First-principles data

Crystal, System, Theory, Remark, in-plane infrared intensity Ix + Iy per cell [km/mol]
(101) surface of α-cristobalite SiO₂ with 4.9 Q³ silanols/nm², "band of the O-H stretch of weakly hydrogen-bonded OH bonded to Si (the lower in wavenumber of 2 such; one mode per cell) at the reacting site after the step O-MoOCl3* + H2O → O-MoOCl2(OH)* + HCl (earlier: MoOCl4 binds at O-H and loses Cl as HCl), A_cell = 1.6 nm²", PBEsol, "not checked against measurements; the product may have lower forms; rough, from few k-points", 43